First-principles data

hydrogen-passivated Si(100)-2×1 surface with one hydrogen atom on each dimer atom, etch step (*Si)2(*SiH)SiBr + Br2(g) → (*Si)2SiBr2 + *SiHBr (Br2 breaking the Si-Si dimer bond), A_cell = 1.18 nm² by HSE06-D3(BJ)//r2SCAN+rVV10 with a ωB97M-V cluster correction (remark: not checked against measurements; the molecule's second half may instead land elsewhere or escape) => energy change on forming the product from the separated reactants -2.61 eV
In-Ga-Zn oxide (amorphous, 1:4:1 metal atomic ratio), In atom (with a share of the trapped electrons; neighbours O at 2.11, 2.30, 2.44 and 2.55 Å; nearest metal Ga at 2.75 Å; 3.47 Å from the defect) at interstitial H (charge -1; as a hydroxyl; nearest metals Ga at 2.5 Å, Zn at 2.7 Å, In at 2.7 Å, Ga at 3.0 Å and In at 3.0 Å) by HSE06 on r2SCAN geometries (remark: such values missed their lab check, which had only other elements; a learned potential made the glass; it may ionize in a larger cell; metals trap two of the electrons, and in HSE06 such forms are almost never as stable as charge +1; includes a lasting rearrangement of the glass) => ¹¹⁵In quadrupolar coupling constant C_Q -427 MHz, quadrupolar asymmetry parameter η_Q 0.70
otherwise hydrogen-terminated Si(110) surface, reaction C2H4(g) → C2H4* (addition to dangling bonds; one C atom bonds to each site) at two top atoms that face each other across a trough (bare Ge and bare Ge), in-plane supercell area 1.25 nm² by r2SCAN+rVV10 (remark: not checked against measurements) => ΔE_ads before reaction (negative if bound) -0.43 eV, E(product) − E(separated reactants) -2.25 eV
OsAl intermetallic (space group Pm-3m, #221), vacancy-assisted Na migration, Al-site substitutional–vacancy pair, vacancy also on the Al site by RPBE on r2SCAN geometries (remark: not checked against measurements; a lower, disordered structure isn't counted; in the lowest pair an atom of Os has filled the Al vacancy and left its own site empty) => solute–vacancy binding enthalpy at 0 K (positive when the pair is bound) 0.70 eV
(CH3)2NNH2* → N(CH3)2* + NH2* elementary step on molybdenum (110) with 2.3 acac ligands per square nanometre, 1.75 nm² cell, acac: acetylacetonate by r2SCAN+rVV10//rev-vdW-DF2 (remark: the same calculation in rev-vdW-DF2 missed its lab check on clean surfaces' barriers; the layer has a lower arrangement that the search missed; the clean surface's cell may differ in width) => ΔΔE_TS (covered − clean, each vs. gas phase) 0.66 eV
uncovered (0001) face of ruthenium, band of the symmetric Ru-C stretch of CH2 bonded to C and three Ru (mixed with the skeletal bend at Ru bonded to C and 9 Ru; 2 modes per cell) at the reacting site after the step ZnEt* → Zn* + Et* (earlier: ZnEt2 dissociates at its bond to Et), 1.0 nm² per periodic cell by rev-vdW-DF2 (remark: not checked against measurements; the product may have lower forms) => per-cell infrared absorption intensity for light polarized normal to the surface 0.4 km/mol
a-Ga-Zn-O (cation ratio Ga:Zn = 5:1), Ga atom (bonded to 4 O; 3.61 Å from the defect) at interstitial H (charge -1; as a hydroxyl; nearest metals Zn at 2.5 Å, Ga at 2.5 Å, Ga at 2.5 Å, Ga at 2.6 Å and Ga at 2.8 Å) by HSE06 on r2SCAN geometries (remark: such values missed their lab check; a learned potential made the glass; metals trap two of the electrons; includes a lasting rearrangement of the glass) => C_Q (e²qQ/h) of ⁷¹Ga -10.1 MHz
Au at the Ru/TiN coincidence phase boundary, (0001) plane of Ru against the Ti-terminated (111) plane of TiN, one impurity atom per 1.01 nm², near-coincidence match of 16:13 surface cells, in-plane rotation 13.9°, misfit accommodated by straining TiN 0.3% and 0.3% by DFT-PBEsol (remark: the same calculation in r2SCAN missed its lab check; an idealized interface, with no sites tried inside the TiN; the conductor would break within itself first) => change in Griffith work of interfacial separation per solute atom (Rice-Wang, negative if embrittling), solute on the ruthenium fracture surface -0.60 eV
cobalt monoaluminide (space group Pm-3m, #221), stretched equally in all directions within (100), thickness unconstrained by DFT (r2SCAN) (remark: run without spin, though a magnetic state lies lower at the highest stress; past the first instability in r2SCAN) => relative volume change at 18% biaxial strain 28.9 %, relative volume change at 20% biaxial strain 32.2 %, relative volume change at 22% biaxial strain 35.1 %, relative volume change at 24% biaxial strain 37.9 %
initially bare β-Si3N4(10-10), then modified (added HF: 6.8 per nm²), recoil ejection of NH3 from the surface, kick along the outward normal to the group NH3 as a whole, which has no covalent bonds to the surface and whose N lies 0.69 Å below the highest atom, 1.32 nm² cell at 0 K, one trajectory after a recoil of 0.4899 eV by r2SCAN molecular dynamics (remark: may be off, as the trajectory didn't conserve energy well) => normal translational energy of NH3 at t = 22.3 fs 0.42 eV, normal translational energy of NH3 at t = 47.8 fs 0.31 eV
Ti2CN (space group I41/amd, #141), Hf dopant on a Ti site, chemically ordered alloy by RPBE on r2SCAN geometries (remark: not checked against measurements) => Hf impurity formation energy, referenced to bulk Hf and bulk Ti 0.27 eV
bare β-Mo2N(001), ordered monolayer of the amine C8H19N (R-NH2 → RNH2*, R = octyl) by optB88-vdW on rev-vdW-DF2 geometries (remark: not checked against measurements; r2SCAN+rVV10's magnetism here may be an artefact; the uncoated surface has a lower, rebuilt form; a small difference, which magnifies errors) => incremental reaction energy per added molecule (3.69 → 5.54 nm⁻², negative if exothermic) -1.7 eV
first intermediate in the aqueous cleavage of the Si-N bond of Si(OSiH3)2(NH2)-NHSiH3 (a cluster model of silicon oxynitride) by H2F3⁻, 3 further explicit waters, etchant at 1 mol/L, associative path; at this point: adduct by B3LYP-D4/C-PCM => Si–N(leaving group) distance 1.734 Å, silicon–fluorine distance in the new bond 1.744 Å, ∠(new bond, bond to LG) 89 °
adsorbed SiH3N(CH3)2 on the Ni-terminated δ-phase Ni2Si(100) slab (lattice parameters b < a < c) with a preadsorbed PF3 coverage of 2.9 nm⁻², slab cell with a surface area of 1.05 nm² by optB88-vdW//rev-vdW-DF2 (remark: the same calculation in rev-vdW-DF2 missed its lab check on clean surfaces; the layer rearranges into a higher form than its reference, and a lower one may exist; an adsorbed state may be short-lived; it may split as it lands) => E_ad (negative = bound) -2.01 eV, weakening of adsorption relative to the clean surface (positive if weaker) 0.15 eV
surface reaction SiHCl3* → SiCl3* + H* over IrSi(011), Si-terminated, axes b < a < c, with a preadsorbed Ir density of 19.1 per nm², slab cell with a surface area of 1.57 nm² by RPBE//rev-vdW-DF2 (remark: the surface itself rearranges; it may split as it lands; further bonds break past the saddle; the reactant is unbound in this method, so this means little) => activation barrier relative to the adsorbed reactant 0.30 eV
CF3CCHC(CF3)O* → CF3CCHC(CF2)O* + F* on Al/Cu-terminated θ-CuAl2(101) by RPBE//rev-vdW-DF2 (remark: not checked against measurements) => ΔE of reaction with adsorbates at infinite separation -0.88 eV
CO on Ti5Si3(0001) with mixed Si/Ti termination, slab cell with a surface area of 1.44 nm² by rev-vdW-DF2 (remark: not checked against measurements; the surface itself rearranges; at best metastable in rev-vdW-DF2) => coverage-averaged adsorption energy at 15.3/nm², per adsorbate, negative when stable -0.90 eV
Al(CH3)3 + CH3SH → Al(CH3S)(CH3)2 + CH4 (gas-phase protonolysis) by r2SCAN-D4//ωB97X-D3(BJ) (remark: the same calculation in ωB97M-V missed its lab check on activation energies) => activation enthalpy at 298 K relative to the separated reactants on the singlet surface -11.3 kJ/mol
Ga_1 on clean GaAs(110) by transition-state theory on PBEsol with r2SCAN+rVV10's prefactor (remark: the same calculation in r2SCAN+rVV10 missed its lab check on barriers) => single-path hopping rate in the second most favorable direction at 25 °C 1900 s⁻¹, single-path hopping rate in the second most favorable direction at 100 °C 120000 s⁻¹, single-path hopping rate in the second most favorable direction at 250 °C 1.4e+07 s⁻¹, single-path hopping rate in the second most favorable direction at 400 °C 1.9e+08 s⁻¹
elemental tantalum (space group Im-3m, #229), interstitial N diffusion, NH3/H2 atmosphere at 1 bar per gas, treated as a dilute solid solution with no compound precipitation by RPBE + harmonic transition-state theory on rescaled r2SCAN geometries and vibrations (remark: the same calculation in r2SCAN missed its lab check on diffusivities; beyond the dilute limit, so only a formal value) => log₁₀ of the permeability Φ (atoms m⁻¹ s⁻¹) at 100 °C 28.1, log₁₀ of the permeability Φ (atoms m⁻¹ s⁻¹) at 400 °C 26.2, log₁₀ of the permeability Φ (atoms m⁻¹ s⁻¹) at 800 °C 25.5
InAlP2 (P-4m2) containing 1.4×10²¹ Mg atoms/cm³ in place of 12.5% of the In atoms, ordered alloy, neutral dopants in a periodic supercell, undoped r2SCAN lattice parameters, without SOC by DFT (r2SCAN) (remark: the same calculation in HSE06 missed its lab check) => optical effective mass of the undoped host at the same hole concentration in the rigid-band approximation 0.694 m0, unscreened plasma energy of the undoped host in the rigid-band approximation at the same hole concentration 1.64 eV
molybdenum monocarbide (space group P-6m2, #187), interstitial F diffusion, migration through the C site with F kicking out its occupant, in the [001] direction of maximum diffusivity, 1 bar F2 atmosphere, extrapolated from infinite dilution without compound formation by PBEsol + harmonic transition-state theory on rescaled r2SCAN geometries and vibrations (remark: not checked against measurements) => log₁₀ of the permeability Φ (atoms m⁻¹ s⁻¹) at 100 °C -48.5, log₁₀ of the permeability Φ (atoms m⁻¹ s⁻¹) at 400 °C -18.8, log₁₀ of the permeability Φ (atoms m⁻¹ s⁻¹) at 800 °C -4.9
aqueous cleavage of the Ga-N bond of Ga(NH2)2(NH3)-NHGa(NH2)2(NH3) (a cluster model of GaN) by H2O2 (keeping its O-O bond), explicit solvation by 3 further H2O, 1 mol dm⁻³ etchant, mechanism in which the metal first coordinates the new ligand by B3LYP-D4/C-PCM (remark: this method missed its lab check; the metal has fewer neighbors than in many solids, so may react far more easily than its film; the metal may hold too few waters; ωB97M-V's barriers on metals are below measured ones; forms with a further bridge, which can be much lower, were left out) => Gibbs free energy increase at 25 °C between the two points that define the ωB97M-V barrier 35.1 kJ/mol
one Ta atom on free-standing pristine monolayer h-BN, at 4% biaxial tension, where it lands by r2SCAN+rVV10 => Bader effective charge of Ta, positive for electron loss 0.57 e, site-projected moment of Ta (Hirshfeld scheme) 2.50 μB, net magnetic moment (spin) 3 μB, minimum Ta–B distance 2.22 Å, minimum Ta–N distance 2.40 Å